transition-state theory on HSE06-D3(BJ)//r2SCAN+rVV10 predicts that the reaction O-H* + ZrCl4 → O-ZrCl3* + HCl at a full inhibitor layer of aniline (bound by aniline + OH* → C6H6N* + H2O; 4.2 per nm²) on amorphous HfO2 with 6.7 OH per nm² (1.19 nm² cell, gas at 10 Pa) (remark: not checked against measurements; one patch of a glass that a learned potential made; with estimated vibrations) has a lg(r_net / s⁻¹) per site, competing pathways excluded, T = 150 °C of -7.3, a lg(r_net / s⁻¹) per site, competing pathways excluded, T = 250 °C of -6.3 and a lg(r_net / s⁻¹) per site, competing pathways excluded, T = 350 °C of -5.5.
transition-state theory on rev-vdW-DF2//r2SCAN+rVV10 gives the reaction Ru(EtCp)* + H2 → RuH(EtCp)* + H* (with that H on an atom that held the fragment) on TiN(111), with a full layer of O in the places of the next N, and H on one O in three, carrying the product of O-H* + Ru(EtCp)(NC4H4) → O-Ru(EtCp)* + pyrrole (0.93 nm² cell, gas at 10 Pa) (remark: not checked against measurements; the precursor's own reaction is doubtful; the product can fall back, so it assumes a further step that takes 1 s) a lg(r_net / s⁻¹) per site, competing pathways excluded, T = 150 °C of -16.2, a lg(r_net / s⁻¹) per site, competing pathways excluded, T = 250 °C of -15.2, a lg(r_net / s⁻¹) per site, competing pathways excluded, T = 350 °C of -14.5 and a lg(r_net / s⁻¹) per site, competing pathways excluded, T = 450 °C of -14.0.
optB88-vdW//r2SCAN+rVV10 predicts that the reaction [C6H5N]H* + Al(iBu)3 → [C6H5N]Al(iBu)2* + isobutane (Al(iBu)3 = triisobutylaluminium) at a full inhibitor layer of aniline (bound by aniline → C6H6N* + ½ H2; 5.4 per nm²) on bare Cu(111) (1.48 nm² cell) (remark: not checked against measurements; a lower path may exist; from a constrained structure, not a true saddle) has a ΔE‡ relative to the separated reactants of 6.07 eV and an energy barrier with respect to the adsorbed state of 7.01 eV.
transition-state theory on rev-vdW-DF2//r2SCAN+rVV10 gives the reaction C11H26NSi* → C8H17* + C3H9NSi* at a full inhibitor layer of (dimethylamino)dimethyl(octyl)silane (bound by SiMe2(nOct)(NMe2) → SiC11H26N* + CH3*; 1.3 per nm²) on bare tungsten(110) (1.48 nm² cell) (remark: r2SCAN+rVV10 missed its lab check on layers' densities and losses; an unconfirmed saddle; the saddle may be that of another motion; with estimated vibrations) a forward Arrhenius activation energy at 250 °C of 0.63 eV, a log10 of the forward rate coefficient in s⁻¹ at 250 °C of 7.4 and a base-10 logarithm of the per-site forward rate in s⁻¹ at 250 °C, assuming no reverse reaction of 7.4.
r2SCAN+rVV10 gives the reaction Ru(dmpd)* + H2 → RuH* + Hdmpd on methylated amorphous SiO2 (a model of SiOCH), with 2.8 Si-CH3 and 1.4 OH per nm², carrying the product of O-H* + Ru(dmpd)2 → O-Ru(dmpd)* + Hdmpd (1.45 nm² cell) (remark: one patch of a glass that a learned potential made; the precursor's own reaction is doubtful; the slab may have a lower form) a dTS(H–C) of the bond formed in the reaction of 1.72 Å, a dTS(Ru–H) of the bond formed in the reaction of 1.61 Å, an interatomic H–H distance at the TS for a bond that breaks of 1.56 Å, a Ru-C interatomic distance at the TS geometry (min. of 5 bonds broken in the reaction) of 2.05 Å, a longest ruthenium–carbon distance in the transition state among the 5 such bonds broken in the reaction of 2.28 Å and a lower bound on the imaginary frequency along the reaction coordinate at the transition state of 514 cm-1.
transition-state theory on r2SCAN+rVV10 predicts that bis(cyclopentadienyl)dimethylhafnium adsorbed on a full inhibitor layer of bis(dimethylamino)dimethylsilane (bound by SiMe2(NMe2)2 → SiC6H17N2* + ½ H2; 1.9 per nm²) on bare ruthenium(0001) (1.57 nm² cell, gas at 10 Pa) (remark: not checked against measurements; with estimated vibrations) has a log10 of the equilibrium fractional coverage of the molecular (non-dissociated) precursor state at 250 °C, ignoring its reactions of -8.2.